Simulation summary

Compound & Space group & Case & Theory & Softest optical mode frequency at q = 0 (negative if unstable) [cm⁻¹] \\
\hline
TiNbNi2Zn2 & P-3m1 & -1% uniaxial strain along [1-100] & GGA-PBEsol & 104.8 \\
Ga$_{3}$RuCaLi & R3m, #160 & -0.75% (0001) biaxial strain & HSE & 113.9 \\